Calculated properties

* Ba3ZrTi2O9 in Pmm2: r2SCAN CBM effective mass 0.81 m₀
* beta′-NbRu, under uniaxial strain of +1.2% in the [110] direction: PBE electronic density of states near the Fermi level (within about 0.2 eV) 1.205 states/eV per atom, Fermi velocity averaged over the Fermi surface 4.451 10⁵ m/s, uniaxial normal stress (compression negative) 1.798 GPa
* beta-N₄Sn₃: PBE+D3(BJ) average volume per atom 16.9 Å³ per atom
* CePt2Si2 in P4/nmm: PET-OMat-S (machine-learned potential) average volume per atom 17.8 Å³ per atom